Computed values

r2SCAN+rVV10 run on Bi2Pd2Sr in No. 129 finished: number of electrons in occupied 4d states per Pd atom = 9.4, Pd 4d-band center vs. EF (occupied states) = -3.04 eV, number of electrons in occupied 6s states per Bi atom = 1.8, Bi 6s-band center vs. EF (occupied states) = -11.21 eV, number of electrons in occupied 6p states per Bi atom = 3.6, Bi 6p-band center vs. EF (occupied states) = -3.06 eV
r2SCAN+U run on Fr3CeP2O8 in No. 164 finished: separation of the two highest valence bands in the VBM spin channel = 2.26 eV, energy separation between the spin-up and spin-down valence-band maxima = 2.27 eV
r2SCAN shifted to the HSE06 gap run on Mo2AgSbO8 in No. 82 finished: index of refraction at 589 nm for light polarized perpendicular to the c-axis = 2.69, index of refraction along c at a wavelength of 589 nm = 2.48
r2SCAN+rVV10 run on HgSmCsTe3 in No. 63 (remark: 4f levels left out) finished: convex hull distance ΔE_hull = 0.0 meV/atom, density ρ = 6.43 g/cm3, formation enthalpy with spin-orbit coupling = -1.200 eV/atom